First-principles data

PBEsol gives a tetragonal ordered Sr0.75Ca0.25S(110) slab (P4/mmm) (14.7 Å thick film) an E_vac − E_VBM of 4.61 eV.

r2SCAN gives a hexagonal FrMnBr3(10-10) slab (P63/mmc) (19.8 Å thick film) (remark: not the ground state) an E_vac − E_VBM of 5.01 eV.

LDA predicts that an orthorhombic ordered Cd0.5Zn0.5S(010) slab (Pmc21) (20.6 Å thick film) has an E_vac − E_VBM of 5.92 eV.

LDA predicts that a trigonal CdHgZnTe3(11-20) slab (P3m1) (9.0 Å thick film) has an E_vac − E_VBM of 5.32 eV.

HSE06 predicts that an orthorhombic CdTe(100) slab (Pnma) (14.1 Å thick film) has an E_vac − E_VBM of 6.13 eV. In experiments on CdTe (F-43m), the ionisation energy is 5.9 eV (photoemission threshold).

HSE06 gives a hexagonal FrScSe2(11-20) slab (P63/mmc) (4.0 Å thick film) an E_vac − E_VBM of 5.26 eV.

r2SCAN predicts that an orthorhombic Li2ZrO3(010) slab (Cmmm) (14.2 Å thick film) (remark: doubtful: the cell isn't fully relaxed) has an E_vac − E_VBM of 6.20 eV.

HSE06 gives a monoclinic LaYO4(010) slab (Cm) (7.9 Å thick film) an E_vac − E_VBM of 4.84 eV.